First-principles data

According to PBE+D3(BJ), wurtzite aluminium nitride (No. 186) (-0.8% uniaxial strain along [11-20]) has an electron band mass of 0.35 mₑ.

According to WC, C3 Nb2 Si3 Sn2 (No. 156) has a calculated band gap of 0.00 eV.

According to MS2, HfTaTi2Si4 (Pmmm) has a density of states N(E) averaged over approximately E<sub>F</sub> ± 0.2 eV of 0.529 states/eV per atom.

At the rigid-ion Morse (force field) level, cubic barium metatitanate (No. 221) (+1.2% shear strain between [001] and [110]) shows a strain energy per atom of 0.752 meV atom⁻¹ and a shear stress τ of 1.566 GPa.